{"compound": "W at the Σ9 (221)[1-10] symmetric tilt grain boundary in fcc Ir", "system": "one solute atom per 0.89 nm²", "method": "r2SCAN meta-GGA", "remark": "this method missed its lab check", "minimum segregation energy over all sites, relative to a substitutional site in bulk Ir (negative if bound) [eV]": -0.20}